When Sc on Si's site at the Si core of the basal 90° Shockley partial in SiC (P63mc) (4H polytype, Burgers vector 1/3⟨1-100⟩, line along ⟨11-20⟩, glide plane (0001), core structure: glide set, with the single-period reconstruction, one defect per 12.3 Å of line) is calculated with HSE06 on r2SCAN geometries (remark: not checked against measurements), the thermodynamically stable defect charge state at the core, midgap Fermi level is 0.00 e, the stable q (bulk site, EF − EV = Eg/2) is -1 e, the (+1/0) transition level above the bulk valence band maximum for the defect at the dislocation core is 1.38 eV, the (0/-1) transition level above the bulk valence band maximum for the defect at the dislocation core is 1.64 eV and the Fermi level above the bulk VBM at which the defect in the bulk changes between charge states 0 and -1 is 0.38 eV.

When the (H(i) + Ga(Al)) complex in theta-aluminium oxide (charge -1, C1 symmetry, local vibrational mode: the highest of 3, an asymmetric Al-H-Al stretch) is calculated with r2SCAN meta-GGA, the ν_harm is 2072 1/cm and the harmonic vibrational frequency of the deuterated defect (H → D) is 1483 1/cm.

When gaseous GeH2(PMe3) (name: dihydrido(trimethylphosphine)germanium) is calculated with G0W0@ωB97X-D3(BJ)//ωB97X-D3(BJ), the ionization energy of occupied level 7, counted from the highest, degenerate levels grouped is 15.3 eV, the ionization energy of occupied level 8, counted from the highest, degenerate levels grouped is 15.6 eV, the ionization energy of occupied level 9, counted from the highest, degenerate levels grouped is 16.3 eV and the ionization energy of occupied level 10, counted from the highest, degenerate levels grouped is 18.7 eV.

We ran DFT-LDA on PtSSe (S-Pt-Se upward) on SnS2, AbC BaC stacked heterobilayer (site order bottom to top, uppercase = anion, coherently strained layers) (remark: not checked against measurements) and found that its valence band edge Ev relative to the vacuum above the top surface is -5.475 eV and its conduction band edge Ec relative to the vacuum level on the upper side is -5.048 eV.